* Cd3Hg2Se5 (cadmium mercury selenide) in I-4m2, -2.4% biaxial strain parallel to (110): PBEsol out-of-plane strain normal to (110) 3.452 %